Computed values

[optB88-vdW//rev-vdW-DF2] N,N'-dimethylacetamidinate on RuAl(110) with mixed Al–Ru termination, 1.01 nm² cell, Me-amd: N,N'-dimethylacetamidinate (remark: not checked against measurements; the surface itself rearranges; at best metastable in rev-vdW-DF2; a forced packing, past saturation): adlayer formation energy per adsorbate at 4.9 nm⁻², from CH4(g), NH3(g) and H2(g) = 4.48 eV
[r2SCAN+rVV10//rev-vdW-DF2] CHC adlayer/Al-terminated D0₂₃-ZrAl3(110), periodic surface cell of 1.47 square nanometres (remark: not checked against measurements; the surface itself rearranges; may be far too high, as forms that rebuild the surface were set aside): average formation energy per adsorbate at a coverage of 12.2 nm⁻², relative to gas-phase CH4 and H2 = 4.04 eV